r2SCAN predicts that a N–Li defect pair ($\mathrm{N_{O}}$–$\mathrm{Li_{i}}$) in alpha-quartz silica (P3$_{2}$21) (spin state with total moment 1 μB for defect charge -1 and 0 μB for defect charge -2, metastable form of the defect at charge -1) (remark: one charge is never the lowest (negative U); the pair isn't bound at some charges; from an extrapolated curve; such values missed their lab check) has a reorganisation energy λ for q = -2, starting at the q = -1 equilibrium geometry of 4.18 eV.

harmonic transition-state theory on RPBE//rev-vdW-DF2 gives the fragmentation of surface-bound SiCl$_{3}$CH$_{3}$ into CH$_{3}$ and SiCl$_{3}$ adsorbates on NiSi(010) (Ni and Si in the terminating layer, unit cell edges b < a < c) (remark: a lower path, on which other bonds change too, may exist; only an estimate, as no saddle converged; the reactant is unbound in this method, so this means little) a log10 of the forward rate constant in s⁻¹ at 200 °C of -9.6, a log10 of the forward rate constant in s⁻¹ at 300 °C of -5.8 and a log10 of the forward rate constant in s⁻¹ at 400 °C of -3.1.

PBEsol (partly with r2SCAN force constants) + T-matrix and Boltzmann transport gives Pd replacing Ga ($\mathrm{Pd_{Ga}}$) in β-gallium oxide (octahedrally coordinated Ga site, q = +1, defect density 1e20 cm⁻³, without phonon-carrier scattering, orientation-averaged) (remark: the same calculation in r2SCAN missed its lab check on dopants that give free carriers) a lattice thermal conductivity κ$_{L}$ at 300 K in the mass-only approximation for defect scattering of 16.5 W m⁻¹ K⁻¹.

PBEsol on r2SCAN geometries predicts that an interstitial Y in phosphosilicate glass, one P to every eight Si (q = +1 e, Fermi level in mid-gap, arithmetic mean over the global-minimum sites of the cells) (remark: not checked against measurements; the glass is a bond-switching model) has a solution energy relative to bulk Y of -3.32 eV and an E$_{sol}$ (ref. free Y atom) of -7.93 eV.

HSE06 gives Gd replacing Zn ($\mathrm{Gd_{Zn}}$) in orthorhombic MgZnO$_{2}$ (Pmc2$_{1}$) (alloy with ordered site occupancies) (remark: a further charge may be stable; this method missed its lab check) a highest stable charge state of 1 e and a lowest stable net charge of 0.00 e.

r2SCAN predicts that HfO$_{2}$:(Sr,W) in the polar Pca2₁ phase, on 3.12% and 3.12% of cation sites respectively (cell and ions relaxed to zero stress, single Hf$_{30}$SrWO$_{64}$ SQS cell, single-domain state, 1 along the long axis, 3 along P measured from the fluorite phase) (remark: not checked against measurements) has a stress-form piezoelectric constant (e33) of -1.46 C m⁻², a stress-form piezoelectric constant (e31) of -2.50 C m⁻², a stress-form piezoelectric constant (e32) of -1.60 C m⁻², a stress-form piezoelectric constant (e15) of -0.37 C m⁻² and a stress-form piezoelectric constant (e24) of 0.64 C m⁻².

r2SCAN+rVV10 predicts that SiMe3(NHSiMe3) adsorbed on bare wurtzite ZnO(10-10) (coverage 0.54 × 10¹⁴ cm⁻², molecular state) (remark: not checked against measurements; at best metastable, as a reacted form is lower in r2SCAN+rVV10) has an adsorption energy E$_{ads}$ (negative = exothermic) of -1.74 eV.

harmonic transition-state theory on optB88-vdW//rev-vdW-DF2 gives the reaction Ru(C2H5)Cp(CO)2* → Ru(cyclo[CCHCHCHCH])(C2H5)(CO)2* + H* on Ru(0001) precovered with 7.5 NH per nm² (1.59 nm² cell) (remark: the same calculation in rev-vdW-DF2 missed its lab check on clean surfaces' barriers; the layer has a lower arrangement that the search missed; may be too fast, as any rise to the separated fragments isn't counted) a log10 of the forward rate constant in s⁻¹ at 200 °C of 6.1, a log10 of the forward rate constant in s⁻¹ at 300 °C of 7.2, a log10 of the forward rate constant in s⁻¹ at 400 °C of 7.9 and a base-10 logarithm of the reaction probability per incident gas molecule at 300 °C, if not blocked by the layer of 0.0.

ωB97M-V with measured sublimation enthalpies predicts that the molybdenum film growth reaction Mo(PF$_{3}$)$_{6}$(g) + 2 N$_{2}$O(g) → Mo(s) + 2 POF$_{3}$(g) + 4 PF$_{3}$(g) + 2 N$_{2}$(g) (remark: this method missed its lab check) has a heat of reaction at 298 K (ΔH) of -5.41 eV.

r2SCAN predicts that a Si dangling bond (backed by two Si and one O) with added H near the interface of Hf0.5Zr0.5O2/SiO2 on Si(001) (0.6 Å into the Si from interface 1, the upper (001) face of Si against SiO2) (remark: one site in one model; this method missed its lab check) has an equilibrium Si-H bond length, charge state 0 of 1.480 Å, a harmonic-approximation Si-H stretch wavenumber ν̃ at q = 0 of 2223 cm⁻¹, a Si-H stretching-mode wavenumber including anharmonicity, charge state 0 of 2152 cm⁻¹, a harmonic Si-D stretch wavenumber at charge state 0 of 1599 cm⁻¹ and a Si-D stretch frequency including anharmonicity, defect charge 0 of 1563 cm⁻¹.

RPBE//rev-vdW-DF2 gives the reaction Al(CH3)3* → Al(CH3)2* + CH3* on Al/Rh-terminated RhAl(110) precovered with 3.0 PF3 per nm² (1.01 nm² cell) (remark: this method puts whole depositions too far uphill; a bond is so stretched that an adsorbate may be little more than its pieces; an adsorbed state may be short-lived) a ΔE$_{r}$ (each adsorbed species calculated separately) of -0.69 eV.

r2SCAN+rVV10 gives an orthorhombic (Pca2_1) ZrO$_{2}$(001) ferroelectric capacitor with Ti-terminated TiN(111) electrodes at zero bias (8 cation planes thick, rock-salt TiN strained to fit the film, abrupt single-domain model, polarization counted from cubic fluorite, with 1/2 O removed and 1/2 N added for each outermost cation at its top interface, at the bottom electrode) (remark: this method missed its lab check; a band edge is near the Fermi level in r2SCAN+rVV10, so carriers may spill into the film; electrons in the film probably pin an interface's barrier; includes any change in the interface's bonding) a ferroelectric modulation of the electron barrier height (polarisation away from minus towards the electrode) of 0.61 eV.

r2SCAN gives P on Si's site next to Ti on Hf's site in HfSiO4 (I41/amd) (charge -3, C1 symmetry, atom: the defect's P, with 3 O and 1 Si as neighbours) a highest local vibrational mode (LVM) frequency with only this atom allowed to move of 657 cm⁻¹, an Einstein wavenumber along the intermediate principal axis (all other atoms fixed) of 646 cm⁻¹ and an Einstein wavenumber along the softest principal axis (all other atoms fixed) of 555 cm⁻¹.

r2SCAN with semicore states gives a Ga atom (bonded to 4 O at 1.82 to 1.88 Å) in amorphous ternary oxide containing indium and gallium in a mole ratio of 1 to 2 (defect-free, melt-quenched sample 3) (remark: such values missed their lab check; a learned potential made the glass) a nuclear quadrupole coupling constant C_Q of ⁷¹Ga of -20.6 MHz.

r2SCAN predicts that Sr on Hf's site next to Ta on Hf's site in HfZrO4 (Pc) (an ordered alloy, in its lowest form at each charge) (remark: the spin is unsure; the pair may not be bound; not checked against measurements) has a relaxation volume for q = -3, E$_{F}$ at the VBM of 15.9 Å^3, a relaxation volume (charge state -3, electron reservoir at the CBM) of 9.7 Å^3, a ∂E^f/∂ε$_{biax}$, (001) plane, tensile ε > 0, q = -3, E$_{F}$ = VBM of -182 meV/% and a ∂E$_{form}$/∂ε for [100] uniaxial loading with free lateral relaxation, tensile strain positive, charge -3, Fermi energy at the VBM of -9 meV/%.

r2SCAN predicts that cleavage through a sheet of S on Cu sites in the (111) plane of Cu (Fm-3m) (6.03 S per nm² or 1 per 3 primitive cells of the plane, neutral cell, cut between atomic planes 2.06 Å apart, with S in the crystal before cleaving) has a Bader charge on S of -0.70 e, a shortest sulfur-copper distance of 2.527 Å and an out-of-plane expansion at the sheet of 0.13 Å.

r2SCAN predicts that interstitial O near the interface of SiO2 on the polar faces of Al0.25Ga0.75N (2.4 Å into the Al0.25Ga0.75N from interface 2, the N face, (000-1), of Al0.25Ga0.75N against SiO2, bonded to 2 Al + 2 Ga at charge +2, bonded to 2 Al + 1 Ga at charge -2, Fermi level at the VBM of Al0.25Ga0.75N, against O2 molecules) (remark: one site in one model; includes a wider rearrangement of the stack; not converged with the cell's size; an unsure charge correction; not checked against measurements) has a formation energy of the defect with charge q = -2 of 4.06 eV.

r2SCAN predicts that a Ga atom (neighbours O at 1.82, 1.85, 1.85 and 1.95 Å; nearest metal In at 3.05 Å) in amorphous InGaZnO_x (In/Ga/Zn molar ratio 1/3/6) (defect-free, melt-quenched sample 8) (remark: not checked against measurements; a learned potential made the glass) has a ΔE$_{B}$(Ga 1s, initial state) with respect to the pristine-film Ga average of 0.19 eV.

rev-vdW-DF2//r2SCAN+rVV10 predicts that the etch step *HfBr + HBr(g) → *HfBr-Br + H (on 1 O), where Br is shared with Hf (HBr splitting its H-Br bond; once the site has reacted with 1 HBr) on bare monoclinic HfO2(-111) (1.31 nm² cell) (remark: not checked against measurements) has an E$_{ads}$ before reaction (negative = bound) of -0.68 eV.

HSE06 predicts that an O vacancy with added H near the interface of orthorhombic Hf0.5Zr0.5O2(100) on amorphous SiO2 (0.3 Å into the orthorhombic Hf0.5Zr0.5O2 from interface 2) (remark: one site in one model; the defect moves or rebonds away from this site; the passivant doesn't stay bonded at the defect; includes a wider rearrangement of the stack; its depth differs with its charge; not checked against measurements) has a binding energy E$_{b}$ referenced to an isolated H atom, positive for a bound state, with the defect charge unchanged at +1 of 3.56 eV.

ωB97X-D3(BJ) gives the gas-phase ligand exchange NbF5 + In(CH3)3 → Nb(CH3)F4 + In(CH3)2F a molar entropy of the transition structure for elementary step 2 of 2 on the singlet PES relative to the separated reactants (298 K, 1 bar) of -195.7 J/(mol K) and a zero-point energy contribution to the transition-state enthalpy relative to the separated reactants (singlet pathway, step 2 of 2) of 7.2 kJ mol⁻¹.

r2SCAN on HSE06 geometries gives Fe on Si's site in zinc-blende SiGe (F-43m) (an ordered alloy, charge -1, spin 5/2, about Td symmetry) (remark: the ground state is unsure) an integrated spin density summed over all Fe sites of 3.72 electrons, an integrated spin density summed over all Ge sites of 0.74 electrons and an integrated spin density summed over all Si sites of 0.54 electrons.

HSE06 on r2SCAN geometries predicts that an O atom (bonded to 4 Zn; 3.07 Å from the defect) at interstitial H (charge +1; as a hydroxyl; nearest metals Zn at 2.4 Å, Zn at 2.6 Å, Zn at 2.6 Å, Zn at 2.8 Å and Zn at 2.9 Å) in amorphous ternary oxide containing indium and zinc in a mole ratio of 1 to 5 (remark: such values missed their lab check; a learned potential made the glass; includes a lasting rearrangement of the glass) has a ¹⁷O quadrupolar coupling constant C_Q of -1.67 MHz.

PBE0-D3(BJ) on r2SCAN+rVV10 geometries predicts that one Ne atom in non-crystalline Al$_{2}$SiO$_{5}$ (at one cell's bottleneck, in a ring of 4 Al, 2 Si and 6 O atoms, centred 1.43 Å from the nearest atom of the undisturbed glass, closest contact Ne to O 2.23 Å) (remark: not checked against measurements; a learned potential made the glass; counted from a lower form of the glass) has an E$_{a}$ for diffusion (highest transition state on the easiest route through the glass vs. the most stable site) of 1.80 eV.